Computed values

Calculations on Pb substituting for Nb (Pb(Nb)) in ferroelectric NbLiO3 with r2SCAN with HSE06 band edges (remark: spin-orbit coupling matters here, and is left out; the host's gap is unsure; this method missed its lab check) yield a transition level (3−/−) above Ev of 3.57 eV and a transition level (3−/−) below Ec of 1.46 eV.
With HSE, we obtain for a pair made of Zn substituting for Ga and Ca substituting for Ga (Zn(Ga)–Ca(Ga)) in wurtzite GaN (No. 186) (lowest-energy configuration for each charge state) (remark: the pair may not be bound; its two charges lie on unlike sites or axes; not checked against measurements) a double acceptor level (2−/−) above Ev of 1.38 eV, a dε(-1/-2)/dP, referenced to the VBM of 7 meV/GPa and a pressure coefficient of EC − ε(-1/-2) of 32 meV/GPa.
Calculations on Li on Zn's site next to Li on Zn's site in InGaZnO4 (P2/m) (with its cations ordered, net spin 1 μB at charge -1 and 0 μB at charge -2) with r²SCAN (remark: the pair isn't bound at some charges; this method missed its lab check) yield a double acceptor level (2−/−) above Ev of 0.37 eV and a double acceptor level (2−/−) below Ec of 1.42 eV.
With DD-RSH-CAM, we obtain for a Cr interstitial defect (Cr(i)) in orthorhombic Si2CN4 (No. 41) (remark: a lower state may be missing; less sure for a partly filled d or f shell; a charge may not be stable; the carriers may be the host's own; this method missed its lab check) a triple donor level (2+/3+) above Ev of 0.21 eV and a triple donor level (2+/3+) below Ec of 7.25 eV.